First-principles data

[DFT-HSE06] Ba2BiSbO6 (R-3): calculated direct band gap = 4.03 eV, mass density = 7.46 g/cm³, formation energy ΔEcp relative to the most competing phases = -21 meV atom⁻¹
[DFT-HSE06] LaTaO4 (C2/c): calculated direct band gap = 5.87 eV